DFT results

Task: estimate the transition-state theory on r2SCAN+rVV10 result for one Ar atom in glassy SiO2 of low density (bottleneck geometry for a single cell: centre to nearest atom of the empty glass 2.36 Å, ring composition 8 Si and 8 O, shortest guest–glass separation Ar···O 2.73 Å) (remark: not checked against measurements; the glass is a bond-switching model; uncertain by an order of magnitude or more; a real film may be far more permeable).
Answer: log_10 of the 25 °C dilute-gas permeability through that cell, expressed in mol s⁻¹ m⁻¹ Pa⁻¹ -25.4, log_10 of the 200 °C dilute-gas permeability through that cell, expressed in mol s⁻¹ m⁻¹ Pa⁻¹ -21.2, log_10 of the 400 °C dilute-gas permeability through that cell, expressed in mol s⁻¹ m⁻¹ Pa⁻¹ -19.0 and log_10 of the 900 °C dilute-gas permeability through that cell, expressed in mol s⁻¹ m⁻¹ Pa⁻¹ -16.8